At the PBE level, ClO₂PbSb in Cmcm shows a formation energy from the elements of -1.29 eV per atom.
According to r²SCAN+rVV10, AlNaS₂ in I-42d has a theoretical density of 2.14 g/cc and a cohesive energy (E_coh) of 4.17 eV per atom.
According to r2SCAN, CaScNi3Si4 in Cmcm has a formation energy from the elements of -0.71 eV per atom.
At the r²SCANh level, AcMg4P3Te in P3m1 shows a total magnetic moment per atom of 0.00 μB/atom.